DFT results

When MoO2Cl2 adsorbed on a full inhibitor layer of 3-hexyne (bound by hexyne → C6H9* + ½ H2; 2.8 per nm²) on bare TiN(100) (1.78 nm² cell) is calculated with r2SCAN+rVV10 (remark: its electronic state is in doubt), the shortest molybdenum–carbon distance, from the molecule to an inhibitor is 2.07 Å, the shortest distance from the molecule's O to the surface's Ti is 1.80 Å, the vertical position of the precursor's Mo atom relative to the topmost non-hydrogen atom of the unperturbed layer, positive above is -2.2 Å and the net charge of the adsorbed molecule by Bader charge analysis is -0.97 e.